First-principles data

| formula | system | method | remark | Al 2p binding energy relative to the Fermi level, calibrated to one measured line [eV] |
|---|---|---|---|---|
| amorphous HfO2 layer between (001)-oriented Ti3AlC electrodes | Al atom (bonded to 7 Ti at 2.68 to 2.92 Å and 1 Hf at 2.75 Å; 3.8 Å from the defect's centre; 0.3 Å into the electrode from the electrode's outer plane) at Si on Hf's site (3.2 Å into the amorphous HfO2 from the electrode's outer plane) in a stack | r²SCAN ΔSCF | atoms' shifts narrowly missed their lab check; one small model of the interface; the stack's own moments are left out | 71.51 |